According to r²SCAN with HSE06 band edges, WIr on InAs(001) (remark: this method failed its lab check) has an electron barrier height of -0.16 eV and a hole barrier height of 0.41 eV. According to r²SCAN with HSE06 band edges, a film of V2Ga5 on Si (110) (remark: this method failed its lab check) has an electron barrier height of 0.73 eV and a hole barrier height of 0.39 eV. At the r²SCAN with HSE06 band edges level, PtSi on InAlAs2(001) (remark: this method failed a lab check: a barrier's change between two contacts on one III–V crystal; this method failed a lab check: a barrier's change between two nitrides or other such compounds on Si or Ge) shows an electron barrier height of 0.67 eV and a hole barrier height of 0.69 eV. At the r²SCAN+rVV10 with HSE06 band edges level, Fm-3m YSe(100) on P-3m1 Nd2O2S(0001) (remark: this method failed a lab check: a barrier's change between two metals on one substrate; 4f levels left out) shows an electron barrier height of 0.58 eV and a hole barrier height of 3.31 eV. At the r²SCAN with hybrid band edges level, amorphous Ga0.6Si0.4O1.24N0.31 on 4H-SiC (remark: a learned potential made the glass; this method failed a lab check: barrier for electrons) shows a CBO (insulator minus the semiconductor) of 0.401 eV. According to r²SCAN+rVV10 with HSE06 band edges, zinc blende-type BN (110) covered by Mg (0001) has an electron barrier height of 2.41 eV. According to r²SCAN with HSE06 band edges, a film of V3Rh on AlGaN2 (10-10) (remark: this method failed its lab check) has an electron barrier height of 1.53 eV and a hole barrier height of 2.65 eV. According to r²SCAN+rVV10 with HSE06 band edges, ZrS2 (0001) (P-3m1) with a WSi2 (001) (I4/mmm) overlayer (remark: this method failed a lab check: a barrier's change between two metals on one substrate) has an electron barrier height of 0.21 eV and a hole barrier height of 1.46 eV.